Simulation summary

tetragonal Ag1 Au9 Mn2 [P4/mmm], indium replacing gold (site 4 of 4), 1 out of 18 by PBEsol+DMFT (remark: not the ground state) => max. long-lived d moment (PM state) 3.900 μ_B, largest instantaneous d-electron local moment 3.974 μ_B
monoclinic Ag1 Ba1 In1 P2 [C2/m], (100) surface, 12.9 Å thin film by hybrid DFT (HSE06) => theoretical min. direct gap 0.971 eV
orthorhombic Lu2 O5 Zr1 [Cmcm], (001) surface, 16.1 Å thin film by SevenNet-l3i5 (machine-learned potential) => E_surf 1.28 J/m²
AgAu2VSe4 [P-42m] by DFT (r2SCAN) => m_h* (harmonic average over directions) 0.430 m0
hexagonal Mg1 Mo1 N2 [P63/mmc], arsenic replacing magnesium, 1 out of 8 by MACE-MPA-0 (machine-learned potential) => energy of substitution 4.81 eV
zinc-blende gallium(III) nitride [F-43m], chromium replacing gallium, 3.7% Cr doping by DFT (PBEsol) => net spin magnetization integrated over the cell 2.926 μ_B, maximum spin magnetic moment on a single atom 2.216 μ_B
Zn2SiF8 [C2/m], (010) surface, 9.7 Å film by PET-MAD-S 1.6 (machine-learned potential) => E_surf 0.58 J/m²
As2SSe2 [P-1], neutral S-on-As antisite (next to 3 Se), 50-atom cell, from the pure elements by PBEsol+D3(BJ) (remark: doubtful: it includes the strain energy of another functional's geometry) => energy of formation 0.10 eV
monoclinic Fe2 Ni4 Pt1 [Cm], (010) surface, 6.4 Å thin film by hybrid DFT (HSE06) (remark: doubtful: it includes the strain energy of another functional's geometry) => E_surf 2.02 J/m²
Pb3S2Se [P4/mmm], Sb substituting for Pb (next to 5 S and 1 Se), 1 in 12 by vdW-DF (remark: doubtful: it includes the strain energy of another functional's geometry) => energy of substitution 1.53 eV
monoclinic rubidium ozonide [P21/c], (010) surface, 14.1 Å thin film by DFT (r2SCAN) => E_vac − E_F 4.19 eV
monoclinic Ba3 Ga4 Si2 [C2/m] by DFT (PBEsol) => θ_D from the mean sound velocity 299.8 K
Ta2Nb [P-3m1], (10-10) surface, 16.1 Å film by WC => density of electronic states g(E) within roughly 0.2 eV on either side of the Fermi level 1.415 states/eV per atom
monoclinic Hf1 Ni1 Si2 [P21/m] by hybrid DFT (HSE06) => density of electronic states g(E) within roughly 0.4 eV on either side of the Fermi level 0.189 states/eV per atom
tetragonal Mg1 Nb1 Ti2 [P4/mmm], zirconium replacing titanium, 1 out of 16 by DFT (PBEsol) => energy of substitution 0.05 eV
monoclinic ordered Hf0.6Zr0.4S0.4Se1.6 [Cm], freestanding sheet, layer count 2 by rVV10 (remark: doubtful) => m_e* 0.38 m0
trigonal Al2 Mg2 Se5 [P-3m1], freestanding sheet, 1L nanosheet by HSE12s => ionisation energy 5.49 eV
cubic In6 Zr1 [Fm-3m] by r²SCAN+SOC => density of electronic states g(E) within roughly 0.4 eV on either side of the Fermi level 0.521 states/eV per atom
monoclinic Mo8 Nb1 Ta2 [C2/m], (001) surface, 13.7 Å thin film by DFT (r2SCAN) => density of electronic states g(E) within roughly 0.2 eV on either side of the Fermi level 0.684 states/eV per atom
monoclinic Cr2 O8 Sr3 [C2], (100) surface, 12.9 Å thin film by hybrid DFT (HSE06) (remark: doubtful: the run may have ended in a false, metastable or unconverged electronic or spin state) => E_vac − E_F 4.38 eV
Pt5Al [P4/mmm], neutral Pt vacancy (site 2 of 3), 54-atom cell, Al-rich by PET-OMAD-S (machine-learned potential) => energy of formation 1.12 eV
trigonal As2 Ga2 In1 P1 [P3m1], selenium replacing phosphorus (site 2 of 2), 1 out of 8 by DFT (r2SCAN) (remark: doubtful) => energy of substitution 0.18 eV
Cl6 Mg2 Mn1, freestanding sheet by DFT (LDA) => maximum spin magnetic moment on a single atom 4.392 μ_B
ZrSn2S5Se [Cm], Cl substituting for S (site 2 of 5), 1 in 15 by r²SCAN+D3(BJ) => length of lattice vector a 13.71 Å, unit-cell edge length b 3.676 Å, c 8.802 Å, average bond length at the dopant site (3 nearest neighbors) 2.762 Å, lattice volume change on a per-atom basis 0.821 %